{"formula": "Cs2SrV4O12", "sg": "P4/mmm", "case": "at 3 GPa", "xc": "PBEsol", "static dielectric constant κ": 7.7}
{"formula": "TiHfO4", "sg": "Pnc2, no. 30", "case": "at the lattice parameters of SnHfO4", "xc": "PBEsol", "static dielectric constant κ": 50.5, "experiment": "unstrained TiHfO4 (phase not stated): static permittivity = 34.6 (ceramic, furnace-cooled (low) form)"}
{"formula": "GeC", "sg": "P63mc, no. 186", "case": "at the lattice parameters of SiC", "xc": "PBE", "static dielectric constant κ": 10.0}
{"formula": "CaCdZnS3", "sg": "P3m1, no. 156", "case": "biaxially strained by -2% in the (0001) plane", "xc": "PBE", "static dielectric constant κ": 9.1}